compound; space group; theory; formation energy [eV per atom]
orthorhombic BeZnMgS3; Pmn2_1, orthorhombic; r²SCAN+rVV10; -1.25
tetragonal MnLa3PO3Te; P4/nmm, tetragonal; HSE06; -2.73